Formula	System	Functional	Remark	Result
monoclinic HfO2(010) sandwiched between Mo(110) electrodes	added Al atom (bonded to 1 O at 1.93 Å and 8 Mo at 2.71 to 3.14 Å; in the electrode's outer plane) at Al on Mo's site (in the electrode's outer plane) in a stack	LAK ΔSCF on r2SCAN geometries	atoms' shifts narrowly missed their lab check; one small model of the interface; the oxide's binding energies are probably too high	Al 2p CEBE (zero at E_F, scale calibrated to one measured line) 72.88 eV
HfO2 (monoclinic, (001) orientation) on SiO2 (amorphous)	added Al atom (bonded to 3 O at 1.90 to 2.03 Å and 1 Al at 2.69 Å; 1.3 Å into the monoclinic HfO2 from the interface) at an O vacancy with 2 Al in place of 2 Hf beside it (charge -2; 1.3 Å into the monoclinic HfO2 from the interface) in a stack	r2SCAN ΔSCF on HSE06 geometries	atoms' shifts narrowly missed their lab check; one small model of the interface; includes a wider rearrangement of the stack	core-level Al 2p binding energy (from the valence band maximum of monoclinic HfO2, calibrated to one measured line) 70.91 eV